Computed values

- bixbyite In2O3 (space group Ia-3), N on O's site next to Zn on In's site, charge -1, C1 symmetry: PBEsol at r²SCAN's lattice average distance between the defect N atom and 3 neighboring In atoms 2.143 Å
- zinc-blende indium(III) phosphide (space group #216), complex of cadmium at the indium position and nitrogen at the phosphorus position, C3v-symmetric defect, net charge -1: HSE06 at r²SCAN's lattice mean bond length d_N–In from the defect N to its 3 nearest In atoms (64-atom host supercell, 1×1×1 k-mesh) 2.204 Å